Q: What does DFT (r2SCAN) give for intermetallic CeGa (space group Cmcm, No. 63)?
A: The Ce 5d contribution to N(EF) in states per eV per Ce atom is 0.80, the Ce 4f contribution to N(EF) in states per eV per Ce atom is 0.86, the Ga 4s contribution to N(EF) in states per eV per Ga atom is 0.015 and the Ga 4p contribution to N(EF) in states per eV per Ga atom is 0.38.

Q: What does DFT (r2SCAN) give for CsCoOsP2 (cesium cobalt osmium phosphide) (space group I-4m2, No. 119)?
A: The absolute value of eQV_zz/h at the cobalt nucleus is 11.0 MHz, the highest nuclear quadrupole resonance frequency of cobalt is 2.35 MHz, the electric field gradient Vzz at P is -3.24 ×10²¹ V/m² and the P-site field-gradient asymmetry parameter is 0.87.

Q: What does DFT (r2SCAN) give for intermetallic Zr3Co8Ga (space group P3m1, No. 156)?
A: The net magnetic moment μ is 0.00 Bohr magnetons per atom.

Task: estimate the DFT (r2SCAN) result for Sc2PtS (scandium platinum sulfide) (space group Cmcm, No. 63).
Answer: Sc 3d contribution to N(EF) in states per eV per Sc atom 0.69, Pt 5d contribution to N(EF) in states per eV per Pt atom 0.15 and S 3p contribution to N(EF) in states per eV per S atom 0.052

Q: What does DFT (r2SCAN) give for intermetallic HfNb2Co9 (space group R-3m, No. 166)?
A: The formation enthalpy is -0.07 eV per atom.

Task: estimate the r2SCAN+rVV10 result for Tl2BeSnTe4 (thallium beryllium tin telluride) (space group I-42m, No. 121).
Answer: in-plane (ab) hole effective mass 0.36 m_e and c-axis hole effective mass 4.2 m_e

Q: What does DFT (r2SCAN) give for Ta2CoP (tantalum cobalt phosphide) (space group P21/m, No. 11)?
A: The elastic stiffness constant C11 is 453 GPa, the elastic stiffness constant C12 is 177 GPa, the elastic stiffness constant C13 is 155 GPa, the elastic stiffness constant C22 is 395 GPa, the elastic stiffness constant C23 is 190 GPa and the elastic stiffness constant C33 is 372 GPa.

Q: What does r2SCAN+rVV10 give for Ba2InBiSb (barium indium bismuth antimonide) (space group P21/m, No. 11)?
A: The absolute value of eQV_zz/h at the bismuth nucleus is 540 MHz, the highest nuclear quadrupole resonance frequency of bismuth is 83.4 MHz, the electric field gradient Vzz at Sb is 21.0 ×10²¹ V/m², the Sb-site field-gradient asymmetry parameter is 0.04, the absolute value of eQV_zz/h at the antimony nucleus is 276 MHz and the highest nuclear quadrupole resonance frequency of antimony is 82.7 MHz.